DFT results

HSE (25% exact exchange, 33% in cubic BN) predicts that BAs doped to 10^19.3 cm⁻³ with beryllium, grown at 750 °C in 10^−2 bar of hydrogen with the anion chemical potential a fraction 1 of the way from the anion-poor to the anion-rich limit, and subsequently annealed at 750 °C has an acceptor depth of 0.0488 eV.

VASP (PBEsol with hybrid band edges) predicts that AlN grown in a hydrogen ambient (10^−6.5 bar, 1400 °C, anion share 0.77) with Mg at a doping level of 10^16 cm⁻³ (remark: hydrogen from H2 or its compound with the anion, whichever gives it the lower chemical potential) has an acceptor depth of 1.22 eV.

HSE (33% exact exchange) with PBEsol spin-orbit shift gives GaSb with 40% AlSb, doped with 10^19.33 cm⁻³ Ge, grown at 700 °C with anion share 0 and 10^−3 bar of hydrogen, annealed at 350 °C an acceptor depth of 0.0193 eV.

HSE (33% exact exchange) predicts that CuGaSe2:Be (N_Be = 10^15 cm⁻³, T_growth = 350 °C, anion share = 1, Cu share = 0.5) has an acceptor depth of 0.0408 eV.